* monoclinic Ba12Au5O2 in #12: r2SCAN mean atoms-in-molecules (AIM) basin volume for Ba 38.5 Å³, mean atoms-in-molecules (AIM) basin volume for Au 54.6 Å³, mean atoms-in-molecules (AIM) basin volume for O 19.1 Å³
* orthorhombic Ba3GaS4Br in #62: r2SCAN+rVV10 energy above the ground-state hull 0.0 meV per atom, cohesive energy of the solid 4.74 eV per atom, mass density 4.54 g/cm^3